Simulation summary

DFT-PBEsol run on Cu3Ta7O19 in P63/m, (10-10) surface (remark: may be polar) finished: surface formation energy = 1.09 J/m2